Calculated properties

(001) monoclinic Pd2NiTe2 surface (P21/m, #11), no spin by r²SCAN => E_vac − EF 4.58 eV
orthorhombic BeBa2SiO2N2 (Pmna, #53) by r²SCAN+rVV10 => bulk modulus 109 GPa